Calculated properties

compound & system & theory & remark & photon energy at which the O K-edge absorption cross section first reaches 0.25 Mb [eV] & absorption-weighted mean photon energy ⟨E⟩ at the O K edge from 528 to 548 eV [eV] & location of the 1st of 3 maxima in the O K-edge absorption cross-section [eV] & absorption peak position E_peak at the O K edge (peak 2 of 3) [eV] & energy of the 3rd of 3 absorption maxima at the oxygen K edge [eV] \\
\hline
amorphous InGaZnO4 & O atom (neighbours Ga at 1.86 Å (which has 4 O), Zn at 1.91 Å (4 O), Zn at 2.10 Å (5 O), Ga at 2.29 Å (5 O); 2.37 Å from the defect) at an O vacancy (charge +2; the missing O was bonded to 2 In, 1 Ga and 1 Zn; nearest metals Ga at 2.2 Å, Zn at 2.4 Å, In at 2.4 Å, In at 3.0 Å and Zn at 3.4 Å), broadened by 1 eV, energy scale aligned to the experimental peak of ZnO & r2SCAN with a full core hole & such values missed their lab check; a learned potential made the glass & 531.94 & 538.81 & 534.9 & 539.6 & 541.7 \\